Calculated properties

| Crystal | Case | Functional | Remark | Infrared intensity I_⊥ (per cell, field perpendicular to the surface plane) [km/mol] |
|---|---|---|---|---|
| α-cristobalite SiO2(101) with a single-silanol density of 4.9 nm⁻² | band of the bend of OH bonded to Si (2 modes per cell) at the reacting site after the step O-MoCl4* + SiH4 → O-MoHCl3* + SiH3Cl (earlier: MoCl5 binds at O-H and loses Cl as HCl), 1.6 nm² supercell | DFT (PBEsol) | not checked against measurements; the product may have lower forms | 58 |